formula	symmetry	system	method	remark	E_form [eV/atom]
tetragonal Al₂Rh₂Sr	P4/nmm	-	PET-OMat-S (machine-learned potential)	-	-0.73
monoclinic ordered Ba₀.₇₅Sr₀.₂₅PdTe	C2	-	r²SCAN	-	-1.33
monoclinic CdPbS₄Sn₂	Pm	two-dimensional crystal, 1 layer	HSE	doubtful: it includes the strain energy of another functional's geometry	-0.42
hexagonal molybdenum digermanide	P6₂22	-	PET-OMat-S (machine-learned potential)	-	-0.08
monoclinic Cu₂HfSe₂Te	C2/m	-	vdW-DF2	doubtful: it includes the strain energy of another functional's geometry	-0.58
monoclinic Hf₂SSe₅Sn	Cm	two-dimensional crystal, 1 layer	rVV10	-	-0.86
triclinic ordered Hf₀.₅Zr₀.₅Ta₂AlC₄	P1	-	LDA	doubtful: it includes the strain energy of another functional's geometry	-0.53
HfZrTaSe6	R3	-	rev-vdW-DF2	-	-1.15
Pd2Au3In2	C2/m	-	vdW-DF-C09	doubtful: it includes the strain energy of another functional's geometry	-0.30
Sc4IrCuAuIn	P2/m	-	r²SCAN	-	-0.72
GaAl4As3Sb2	I-4m2	-	PET-MAD-S 1.6 (machine-learned potential)	-	-0.41
Sr2In3GaO8	R-3m	-	HSE	-	-2.00
LaZnSi	I41md	-	optB86b-vdW	doubtful: it includes the strain energy of another functional's geometry	-0.65
orthorhombic Ba₂CaOP₂Sr	Immm	-	HSE	-	-1.71
HfZr2Ga2	P4/mbm	-	HSE	doubtful: it includes the strain energy of another functional's geometry	-0.59
Nb2AsP	Cm	-	GGA-PBEsol	-	-0.92